Computed values

wurtzite GaN (space group P6₃mc), Mn atom occupying a Ga lattice site adjacent to a P atom occupying a N lattice site (Mn_{Ga}–P_{N}), charge +1, spin 3/2, about Cs symmetry, nucleus: Mn with 3 N at 1.88 to 1.89 Å and 1 P at 2.21 Å, part of the defect and with the most spin by DD-PBE0 on HSE06 geometries (remark: not checked against measurements) => manganese-55 quadrupolar coupling constant -76.4 MHz